| Compound | System | Theory | Remark | ⁷¹Ga quadrupolar coupling constant C_Q [MHz] | Quadrupolar asymmetry |
|---|---|---|---|---|---|
| a-InGaZnO4 | Ga atom (with a share of the trapped electrons; neighbours O at 1.89, 1.90 and 1.95 Å; nearest metal Zn at 2.50 Å; 1.47 Å from the defect) at an O vacancy (charge 0; the missing O was bonded to 1 Ga and 2 Zn; nearest metals Ga at 1.5 Å, Zn at 1.5 Å, Zn at 2.2 Å, Ga at 3.2 Å and Ga at 3.6 Å) | LAK on r2SCAN geometries | such values missed their lab check; a learned potential made the glass | -20.1 | 0.43 |